Computed values

r2SCAN gives Cu1 Sb1 Y2 (Amm2, #38) a calculated band gap with SOC of 0.00 eV.

r²SCAN+rVV10 shifted to the HSE06 gap gives KMgAsI6 (P312) a refractive index perpendicular to the c axis at 589 nm of 2.57 and a n (E ∥ c, λ = 589 nm) of 2.45.

r2SCAN predicts that Au1 F6 Zn1 (R3̄, #148) has a magnetic moment per atom of 0.00 μB per atom.

r2SCAN predicts that Zr2O(AsO4)2 (C2/m) has an oxygen 2p occupation number per atom of 4.9 and an occupied O 2p band center relative to the valence band maximum of -2.14 eV.

r²SCAN+rVV10 predicts that Br3 I4 Ta3 Te1 (P3m1, #156) has an in-plane (ab) electron effective mass of 5.1 m_0 and a conduction-band effective mass along c of 0.92 m_0.

r2SCAN predicts that Ba2 O6 Pu1 Tl1 (C2/m, #12) has a ΔE to next VB (same spin) of 0.15 eV.

r2SCAN predicts that Fe4 Ge2 Hf3 Si2 (Immm, #71) has a largest on-site spin moment (sphere-integrated) of 2.17 μB and an energy difference E_non-AM − EAM between the most stable non-altermagnetic and altermagnetic orders of -6.0 meV per magnetic atom.

r²SCAN+rVV10 gives Na1 Se4 Tl2 U1 (P2/m, #10) a selenium 4p occupation number per atom of 4.5 and an occupied Se 4p band center relative to the valence band maximum of -2.00 eV.

r2SCAN predicts that F6 Ga1 Li1 Pd1 (P3̄1c, #163) has a bandgap pressure coefficient αP of 7.2 meV/GPa, a calculated ∂Eg/∂(ln V) of -0.62 eV, a calculated volume deformation potential of the minimum direct band gap of -0.55 eV, a volume scaling exponent of the magnetic moment of -0.01 and a bulk modulus of elasticity of 85.7 GPa.

r²SCAN+rVV10 gives C12H11ClO (Cc) a bulk modulus K of 13 GPa.

r2SCAN predicts that Rh5 Sr1 Y4 (P4/mmm, #123) has an yttrium 4d occupation number per atom of 2.0, an yttrium 4d band centre (filled states only, Fermi level at zero) of -2.42 eV, a rhodium 4d occupation number per atom of 8.5 and a rhodium 4d band centre (filled states only, Fermi level at zero) of -2.20 eV.

r²SCAN+rVV10 gives Nb1 S6 Se2 V3 (Pmm2, #25) a B/G of 1.75, a longitudinal sound velocity of 4.34 km/s, a vt of 2.47 km/s, an average sound velocity of 2.75 km/s, a Debye temperature θD of 306 K and an amorphous limit of the lattice thermal conductivity of 0.72 W m-1 K-1.

r²SCAN+rVV10 predicts that CsNdTe2 (R-3m) has a shear modulus μ of 17.0 GPa, a Young modulus of 42.7 GPa, a Poisson's ratio (μ) of 0.26, a ρ of 5.38 g/cm3, a bulk modulus of elasticity of 29.4 GPa and a universal anisotropy index (5G_V/GR + KV/KR − 6) of 1.2.

r2SCAN predicts that the 119Sn Mössbauer spectrum of Ba1 O24 P6 Sn4 (R3̄, #148) has an average isomer shift relative to CaSnO₃ or SnO₂ of -0.29 mm/s.

r²SCAN+rVV10 gives Ba1 Pd2 Sb2 Zr1 (P3̄m1, #164) an elastic stiffness constant C11 of 151 GPa, an elastic stiffness constant C12 of 80.2 GPa, an elastic stiffness constant C13 of 42.8 GPa, an elastic stiffness constant C33 of 94.2 GPa, an elastic stiffness constant C44 of 27.6 GPa and an elastic stiffness constant C14 of 27.2 GPa.

r²SCAN+U gives Cu1 O6 Te1 Ti1 (C2/c, #15) a dNN(Te–O) of 1.90 Å, a dNN(Ti–O) of 1.90 Å and a dNN(Cu–O) of 1.99 Å.

r2SCAN predicts that B4 Pt1 V3 (Pmmm, #47) has a ΔHf of -0.74 eV atom⁻¹.

r²SCAN+U gives PbFe3(PO4)(SO4)(OH)6 (R3m) an average Pb Bader charge of 1.56 e, an average Fe Bader charge of 2.01 e, an average H Bader charge of 0.63 e, an average P Bader charge of 3.87 e, an average S Bader charge of 4.09 e and an average O Bader charge of -1.38 e.

r²SCAN+rVV10 gives As1 Sb1 Sn1 Zn1 (Cc, #9) an electron effective mass along a direction 9° from [001] of 0.019 m_0, a conduction-band effective mass along b of 0.029 m_0 and an electron effective mass m* along a direction tilted 9° from the reciprocal axis a* of 0.039 m_0.

r2SCAN predicts that In2 La4 O1 (I4/mmm, #139) has a modulus of the oxygen nuclear quadrupole coupling e²Qq/h of 3.10 MHz and a highest NQR transition frequency for O of 0.931 MHz.

r²SCAN+rVV10 predicts that ordered La₃AsTe₀.₅S₁.₅ (C2/m, #12) has a sulfur 3p density of states at the Fermi energy per eV per sulfur atom of 0.045.

r2SCAN predicts that barium chlorapatite (Ba₅(PO₄)₃Cl) has a shear modulus μ of 32.2 GPa, a Young modulus of 83.3 GPa, a Poisson's ratio (μ) of 0.29, a ρ of 4.75 g/cm3, a bulk modulus of elasticity of 66.2 GPa and a universal anisotropy index (5G_V/GR + KV/KR − 6) of 0.05. Measurements on it find a density of 4.83 g/cm³ (alforsite, apatite type).

r²SCAN+rVV10 gives C₁₅H₁₄O₅ (P1̄, #2) an energy above the convex hull of 236 meV atom⁻¹, an atomization energy per atom of 5.06 eV atom⁻¹ and a ρ of 1.48 g/cm3.

r²SCAN+U predicts that Ca1 F6 Na1 Pu1 (P3, #143) has an average Na Bader charge of 0.91 e, an average Ca Bader charge of 1.70 e, an average Pu Bader charge of 2.34 e and an average F Bader charge of -0.82 e.